1. bare Ru(0001) surface relative to amorphous SiO$_2$ with 4.1 OH nm⁻², initial uptake of RuO4 after the inhibitor hexafluoroacetylacetone (enol) (100 Pa; a layer with a one-molecule gap in each cell wherever it stays), P$_{prec}$ = 10 Pa: transition-state theory on r2SCAN+rVV10 (no better than guessing on published processes) (remark: this method missed its lab check on sticking probabilities; first steps on ideal surfaces, not a film's selectivity; one patch of a glass that a learned potential made; the limits are for a further step that takes 1 s or no time; the slab has a lower form; this approach missed its lab check on selectivity; uptake on Ru(0001) may be too high) lower limit of log10 of the uptake rate on Ru(0001) over that on SiO2 (150 °C) 11.3, lower limit of log10 of the uptake rate on Ru(0001) over that on SiO2 (250 °C) 10.0, lower limit of log10 of the uptake rate on Ru(0001) over that on SiO2 (350 °C) 9.1, upper limit of log10 of the uptake rate on Ru(0001) over that on SiO2 (150 °C) 23.4, upper limit of log10 of the uptake rate on Ru(0001) over that on SiO2 (250 °C) 22.0, upper limit of log10 of the uptake rate on Ru(0001) over that on SiO2 (350 °C) 21.1